Simulation summary

## monoclinic Cs5AgF6 [C2/m, monoclinic]
HSE results
computed lowest direct bandgap: 4.97 eV
computed band gap with SOC: 4.91 eV

## cubic Sr2ZrTiO6 [Fm-3m, cubic]
HSE results
computed lowest direct bandgap: 3.99 eV
computed band gap with SOC: 3.97 eV

## rhombohedral CaNiF6 [R-3, rhombohedral]
HSE results
computed lowest direct bandgap: 4.46 eV
computed band gap with SOC: 4.40 eV

## n-decane (C10H22)
HSE results
computed lowest direct bandgap: 8.18 eV
computed band gap with SOC: 8.12 eV

## triclinic Fe(NO3)3·5H2O [P-1, triclinic]
HSE results
computed lowest direct bandgap: 3.40 eV

## triclinic C14H18Br2I2N2 [P-1, triclinic]
HSE results
computed lowest direct bandgap: 3.52 eV
computed band gap with SOC: 3.33 eV
computed smallest direct gap including spin–orbit coupling (SOC): 3.34 eV

## monoclinic Cs3Nd2HoTe6 [C2/m, monoclinic]
HSE results
remark: 4f levels left out
computed lowest direct bandgap: 2.45 eV
computed band gap with SOC: 1.59 eV
computed smallest direct gap including spin–orbit coupling (SOC): 2.33 eV

## monoclinic RhBiP [P21/c, monoclinic]
HSE results
computed lowest direct bandgap: 0.20 eV
computed band gap with SOC: 0.13 eV
computed smallest direct gap including spin–orbit coupling (SOC): 0.16 eV